First-principles data

monoclinic CdCl<sub>8</sub>Fe<sub>2</sub>Rb (C2/m) by r2SCAN+U+rVV10 => average Bader volume of Rb 28.9 Å3, average Bader volume of Cd 15.7 Å3, average Bader volume of Fe 12.2 Å3, average Bader volume of Cl 31.6 Å3
rhombohedral Fe<sub>8</sub>InTi<sub>3</sub> (R3m) by r²SCAN => average Bader volume of Ti 11.0 Å3, average Bader volume of Fe 14.0 Å3, average Bader volume of In 17.7 Å3
orthorhombic Ce<sub>2</sub>Cl<sub>2</sub>FN (Ibam) by r2SCAN+U => average Bader volume of Ce 19.2 Å3, average Bader volume of N 13.8 Å3, average Bader volume of Cl 27.2 Å3, average Bader volume of F 12.4 Å3
tetragonal ordered Rb<sub>0.5</sub>K<sub>0.5</sub>CuF<sub>4</sub> (I-4) by r²SCAN => average Bader volume of Rb 25.6 Å3, average Bader volume of K 19.3 Å3, average Bader volume of Cu 9.4 Å3, average Bader volume of F 14.3 Å3